{"compound": "reactant complex (RC) of the protolysis MoO2(NH2)Cl(g) + NH3(g) → MoO2(NH2)2(g) + HCl(g)", "system": "singlet", "method": "r²SCAN-D4//ωB97X-D3(BJ)", "remark": "not checked against measurements", "H_rel (298 K, separated reactants as zero) [kJ/mol]": -56.5}
{"compound": "amorphous gallium zinc oxide with an atomic Ga:Zn ratio of 5:1", "system": "mean spectrum of 8 random O atoms, defect-free, quenched sample 7, 1 eV broadening, energy scale calibrated to ZnO's measured peak", "method": "r²SCAN with a full core hole", "remark": "not checked against measurements; a learned potential made the glass", "O K-edge absorption cross section at the 1st of 2 peaks [Mb]": 0.91, "O K-edge XAS peak cross-section (peak 2 of 2) [Mb]": 0.93}
{"compound": "a (111) superlattice of perovskite CaTiO3 and CaZrO3", "system": "2 and 2 cation planes in turn, stress-free, space group Pc", "method": "DFT (LDA)", "remark": "not checked against measurements", "computed band gap [eV]": 2.87}
{"compound": "gallium nitride", "system": "nearest-neighbor In_{Ga}–F_{N} pair, charge 0, atom: N with 3 Ga at 1.90 to 1.92 Å and 1 In at 2.18 Å, 2.2 Å from the defect", "method": "DFT-r2SCAN", "ground-state partial charge on nitrogen from Bader analysis [e]": -1.61, "Δq_Bader(N) relative to the pristine bulk [e]": 0.00}
{"compound": "MoP", "space_group": "P-6m2", "system": "interstitial V", "method": "DFT-r2SCAN", "remark": "not checked against measurements", "heat of solution of V from bulk vanadium [eV]": 5.03}
{"compound": "elementary step HCOOH* → HCOO* + H* on PF3-covered Rh(111) with 3.0 preadsorbed PF3 per nm²", "system": "1.01 nm² cell", "method": "rev-vdW-DF2", "transition-state O–H bond length for the bond being broken [Å]": 1.55, "rigid-slab imaginary frequency at the first-order saddle point, given as a positive number [cm-1]": 471, "net adsorbate charge at the transition state from Bader analysis [e]": -0.37, "change in forward activation energy on including zero-point energy [eV]": -0.20}
{"compound": "wurtzite ZnO", "space_group": "P63mc", "system": "N on O's site next to S on O's site, charge +2, spin 1/2, about C1 symmetry, nucleus: Zn with 2 O at 1.85 to 1.86 Å, 1 N at 2.07 Å and 1 S at 2.38 Å, 2.07 Å from the atom with the most spin", "method": "DFT-HSE06", "remark": "the isotropic part lacks core polarization", "isotropic hyperfine coupling constant of ⁶⁷Zn [MHz]": -8.66, "b(⁶⁷Zn) (hyperfine convention A∥ = a + 2b) [MHz]": 5.60}
{"compound": "theta-aluminum oxide", "system": "nearest-neighbor Vac_{O}–Hf_{Al} pair, charge 0, spin 1/2, on the Al site with 6 O at a mean 1.93 Å and the O site with 3 Al at a mean 1.79 Å, about Cs symmetry", "method": "PBEsol on HSE06 geometries", "net spin magnetization summed over all Al sites [electrons]": 0.30, "net spin magnetization summed over all Hf sites [electrons]": 0.44, "net spin magnetization summed over all O sites [electrons]": 0.26}
{"compound": "indium phosphide", "system": "nearest-neighbor Si_{In}–P_{In} pair, charge +2, spin 1/2, about Cs symmetry, nucleus: P with 1 Si at 2.28 Å and 2 In at 2.62 Å, with the most spin", "method": "r²SCAN on HSE06 geometries", "integrated spin magnetization in the atom's Voronoi volume [electrons]": 0.362}
{"compound": "the aqueous cleavage of the Ti-N bond of Ti(OOH)(OH)2-NHTi(OH)3 (a cluster model of titanium nitride in peroxide) by HCl", "system": "3 further explicit waters, etchant at 1 mol/L, its parts already together, a path on which the metal first binds the new group", "method": "r²SCAN-D4/SMD//B3LYP-D4", "remark": "this method missed its lab check; no saddle was found, so a constrained structure stands in for it; includes the metal's uptake of water; the metal may hold too few waters; forms with a further bridge, which can be much lower, were left out", "Gibbs free energy change ΔG on going from the separated reactants to the second TS (Ti–N scission) at 25 °C [kJ/mol]": 16.3}
{"compound": "a free-standing (100) film of 6 cation layers cut from rutile (P42/mnm) GeO2", "system": "2×2 cell, with 3 H2O taken up on each face per 51 Å² cell", "method": "r²SCAN+rVV10", "remark": "not checked against measurements", "expansion (+) or contraction (−) of the 1–2 cation layer spacing relative to bulk (numbering starts at the outermost layer, both faces averaged) [%]": 0.6, "expansion (+) or contraction (−) of the 2–3 cation layer spacing relative to bulk (numbering starts at the outermost layer, both faces averaged) [%]": 0.3, "expansion (+) or contraction (−) of the 3–4 cation layer spacing relative to bulk (numbering starts at the outermost layer, both faces averaged) [%]": 0.2}
{"compound": "cubic ZnS (F-43m) with Br at 3.12% of the S positions and a dopant density of 8.0 × 10²⁰ /cm³", "system": "periodic array of neutral dopants, at the undoped r2SCAN lattice, no spin-orbit coupling", "method": "DFT-r2SCAN", "remark": "not checked against measurements", "valence-band shift ΔEv relative to the undoped crystal, aligned at the host cores [eV]": -0.051, "valence-band-edge spectral weight after doping [%]": 97, "Br contribution to the valence band maximum [%]": 0.9, "CBM shift upon doping, with host-core alignment [eV]": -0.063, "retained spectral weight at the conduction band minimum (CBM) [%]": 99, "projection of the CBM state onto Br [%]": 1.1}
{"compound": "Au(100) + 5.9 H/nm² (adsorbed on the bare surface)", "system": "1.34 nm² cell", "method": "r²SCAN+rVV10", "no. of broken back bonds (whole cell)": 0}
{"compound": "amorphous indium gallium zinc oxide with an atomic ratio of In:Ga:Zn = 3:2:1", "system": "O atom (bonded to 1 In, 1 Ga and 1 Zn; 3.64 Å from the defect) at an O vacancy holding one H (charge -1; as H on metal; the missing O was bonded to 1 In, 2 Ga and 1 Zn; nearest metals Ga at 1.8 Å, Ga at 2.2 Å, In at 2.5 Å, Ga at 3.0 Å and Zn at 3.2 Å)", "method": "HSE06 on r²SCAN geometries", "remark": "such values missed their lab check; a learned potential made the glass; it may ionize in a larger cell; metals trap two of the electrons, and in HSE06 such forms are almost never as stable as charge +1; includes a lasting rearrangement of the glass", "¹⁷O quadrupole coupling C_Q (eQV_zz/h) [MHz]": 4.65}
{"compound": "the gas-phase oxidative addition Mo(C6H6)(CO)2 + CH3OH → MoH(C6H6)(CH3O)(CO)2", "method": "transition-state theory with Eckart tunneling on PW6B95-D3(BJ)//ωB97X-D3(BJ)", "remark": "the same calculation in ωB97M-V missed its lab check on rates; may be far slower at low pressure", "log10 k_HPL at 100 °C (k in cm³/molecule/s)": -18.7, "log10 k_HPL at 200 °C (k in cm³/molecule/s)": -17.8, "log10 k_HPL at 300 °C (k in cm³/molecule/s)": -17.2, "log10 k_HPL at 400 °C (k in cm³/molecule/s)": -16.7}
{"compound": "Ru(CH2CHCH2)2(cod) adsorbed on Ru(0001) precovered with 7.5 O per nm²", "system": "1.59 nm² cell, cod: 1,5-cyclooctadiene", "method": "RPBE//rev-vdW-DF2", "remark": "the same calculation in rev-vdW-DF2 missed its lab check on clean surfaces", "Ead (negative = bound) [eV]": 0.31}
{"compound": "the second transition state in the aqueous cleavage of the Si-P bond of SiH2(OH)-PH2 (a cluster model of phosphorus-doped silicon) by F⁻ with NH4⁺", "system": "3 further explicit waters, etchant at 1 mol/L, its parts already together, associative path; at this point: Si-P breaks", "method": "B3LYP-D4/C-PCM", "Si-P bond distance (bond to the leaving group) [Å]": 3.090, "imaginary frequency magnitude [cm-1]": 105}
{"compound": "α-cristobalite SiO2(101) slab bearing 4.9 single silanols (≡Si-OH) per square nanometer of surface", "system": "band of the Si-O stretch of OH bonded to Si (one mode per cell) at the reacting site after the step O-H* + Ir(EtCp)(cod) → O-Ir(cod)* + EtCpH (cod = 1,5-cyclooctadiene), 1.6 nm² cell", "method": "rev-vdW-DF2", "remark": "the product may have lower forms", "mean bond distance of the stretching bonds [Å]": 1.641}
{"compound": "amorphous Ga-Zn oxide (Ga:Zn = 1:2)", "system": "Zn atom (with a share of the trapped electrons; neighbours O at 2.01, 2.14 and 2.19 Å; nearest metal Zn at 2.46 Å; 1.97 Å from the defect) at an O vacancy (charge 0; the missing O was bonded to 4 Zn; nearest metals Zn at 1.7 Å, Zn at 1.8 Å, Zn at 2.0 Å, Zn at 3.1 Å and Zn at 3.3 Å)", "method": "LAK ΔSCF on r²SCAN geometries", "remark": "not checked against measurements; a learned potential made the glass", "core-electron binding energy shift ΔCEBE of Zn 2p from the Zn mean in the defect-free film [eV]": -0.07}
{"compound": "elementary step HCOOH* → HCOO* + H* on (CH3)3CN-covered Mo(321) with 3.0 preadsorbed (CH3)3CN per nm²", "system": "1.67 nm² cell", "method": "RPBE//rev-vdW-DF2", "remark": "the layer rearranges into a higher form than its reference, and a lower one may exist; the layer has a lower arrangement that the search missed; counts from the reactant's rearranged layer; the search may have missed a lower arrangement of the layer", "activation energy of the reverse reaction from the separately adsorbed products [eV]": 2.65}
{"compound": "(0001)-oriented wurtzite AlN between short-circuited titanium-terminated TiN(111) electrodes", "system": "8 cation planes thick, rock-salt TiN strained to fit the film, abrupt single-domain model, with 1 N added for each outermost cation at its top interface, at the bottom electrode", "method": "PBEsol with a finer k-mesh on r²SCAN+rVV10 geometries", "remark": "the same calculation in r2SCAN+rVV10 missed its lab check; an electrode reconstructed; includes any change in the interface's bonding", "electron barrier with polarization pointing away from the electrode minus that with it pointing toward the electrode [eV]": -0.34}
{"compound": "pristine AlAs(110)", "system": "reaction GaCl(g) → GaCl* (adsorption of a growth species), 1.36 nm² cell", "method": "r²SCAN+rVV10", "remark": "not checked against measurements", "adsorption energy, negative when bound [eV]": -1.81}
{"compound": "rhombohedral yttrium oxyfluoride", "space_group": "#166", "system": "Cr_{Y} defect, with the pure elements as reservoirs", "method": "r²SCAN with HSE06 band edges", "remark": "not checked against measurements", "midgap formation energy [eV]": 5.92, "defect charge state q (EF at midgap) [e]": 0.00}
{"compound": "In–As bond cleavage in In(OH)2(H2O)-AsH2 (a cluster model of InAs) by HF in aqueous solution", "system": "4 further explicit waters, etchant at 1 mol/L, a path on which the metal first binds the new group", "method": "ωB97M-V/SMD//B3LYP-D4", "remark": "this method missed its lab check; the change with temperature is unreliable; the metal has fewer neighbors than in many solids, so may react far more easily than its film; the metal may hold too few waters; ωB97M-V's barriers on metals are below measured ones", "largest free energy barrier at 80 °C measured from the reactants or any preceding on- or off-pathway minimum [kJ/mol]": 100.9, "common logarithm of the transition-state theory (TST) rate per bond per second in 1 molar etchant at 80 °C": -2.1}
{"compound": "amorphous indium gallium zinc oxide with an atomic ratio of In:Ga:Zn = 2:1:1", "system": "O atom (neighbours Ga at 1.80 Å (which has 4 O), Zn at 2.07 Å (5 O), In at 2.12 Å (5 O)), defect-free, quenched sample 6, 1 eV broadening, energy scale calibrated to ZnO's measured peak", "method": "LAK with a full core hole on r²SCAN geometries", "remark": "not checked against measurements; a learned potential made the glass", "O K-edge absorption cross section at the 1st of 2 peaks [Mb]": 1.20, "O K-edge XAS peak cross-section (peak 2 of 2) [Mb]": 0.70}
{"compound": "C-type yttria", "system": "nearest-neighbor Zr_{Y}–F_{O} pair, charge -1, spin 1/2, on the Y site with 6 O at a mean 2.28 Å, about C1 symmetry, nucleus: O with 4 Y at 2.22 to 2.30 Å, 4.07 Å from the atom with the most spin", "method": "PBEsol on HSE06 geometries", "Fermi contact hyperfine coupling a_iso of ¹⁷O [MHz]": -14.6, "anisotropic ¹⁷O hyperfine coupling constant b (A∥ = a + 2b) [MHz]": -3.24, "oxygen-17 quadrupole coupling constant (QCC) [MHz]": 0.91, "integrated spin magnetization in the atom's Voronoi volume [electrons]": 0.064}
{"compound": "aqueous cleavage of the Si-N bond of Si(OSi(OH)3)(OH)2-NHSiH3 (a cluster model of nitride with silica on it) by OH⁻ with N(CH3)4⁺", "system": "3 further explicit waters, etchant at 1 mol/L, its parts already together, associative path", "method": "LC-ωPBE-D3(BJ)/SMD//B3LYP-D4", "remark": "this method missed its lab check; ωB97M-V's Si-N barriers are far below those from measured etch rates", "overall free-energy barrier ΔG‡ (25 °C, largest climb from the reactants or any earlier minimum) [kJ/mol]": 50.5, "lg(k/s⁻¹) per bond from Eyring theory at 25 °C and c(preassociated etchant) = 1 mol/L": 3.9}
{"compound": "4H-silicon carbide", "system": "nearest-neighbor F_{C}–Al_{Si} pair, 4H polytype, charge +1, spin 1/2, on the hexagonal site of Si and the quasi-cubic site of C, about Cs symmetry, nucleus: Si with 4 C at 1.84 to 1.90 Å, 3.15 Å from the atom with the most spin", "method": "DD-PBE0 on HSE06 geometries", "remark": "this charge is never the stable one; the isotropic part lacks core polarization", "A_iso(²⁹Si) [MHz]": -93.2, "b(²⁹Si) (A∥ = a + 2b) [MHz]": -1.60}
{"compound": "amorphous In-Ga oxide (In:Ga = 1:5)", "system": "Ga atom (bonded to 6 O; to 5 O without the defect; 2.57 Å from the defect) at an O vacancy (charge +2; the missing O was bonded to 1 In and 2 Ga; nearest metals In at 1.9 Å, Ga at 2.0 Å, Ga at 2.6 Å, Ga at 2.7 Å and In at 3.3 Å)", "method": "DFT-r2SCAN", "remark": "such values missed their lab check; a learned potential made the glass; includes a lasting rearrangement of the glass", "⁷¹Ga NMR quadrupolar coupling parameter C_Q [MHz]": -11.3, "electric field gradient asymmetry parameter": 0.12}
{"compound": "five-coordinate site of ScF3(100)", "system": "ligand transfer F* + BCl3 → Cl* + BFCl2, which hands Cl to a top Sc atom (originally bonded to 5 F; already with 1 Cl in place of as many F), 1.62 nm² cell", "method": "HSE06-D3(BJ)//r²SCAN+rVV10", "remark": "r2SCAN+rVV10 missed its lab check on barriers; a higher saddle may lie on the way; a lower path may exist; other bonds change too; the barrier may be largely the molecule's release from another site; the saddle covers only part of the step; the saddle may be that of another motion", "activation energy Ea, referenced to the adsorbed state [eV]": 0.93, "transition state energy with respect to the separated reactants [eV]": -0.40, "ETS − E_intermediate for the reverse step [eV]": 0.76}
{"compound": "diffusion of the pair of substitutional Al and a vacancy on Si sites along the Σ5 (310)[001] symmetric tilt grain boundary in fluorite CoSi2", "method": "DFT-r2SCAN", "remark": "not checked against measurements; a lower path may exist", "ΔEm ([001]) [eV]": 2.30, "ΔEm ([1-30]) [eV]": 2.41, "excess migration barrier over bulk for the easiest direction [eV]": 0.28, "migration barrier in the easiest direction minus the bulk's, plus the segregation energy [eV]": -1.77}
{"compound": "CdTe (F-43m) with Br on 3.12% of the Te sites (4.5×10²⁰ cm⁻³)", "system": "periodic array of neutral dopants, at the undoped r2SCAN+rVV10 lattice, no spin-orbit coupling", "method": "TASK on r²SCAN geometries", "remark": "not checked against measurements", "electron–dopant coupling strength (RMS matrix element × cell volume, Δk = 0.48 Å⁻¹, 1.21 eV from the CB edge) [eV Å³]": 56}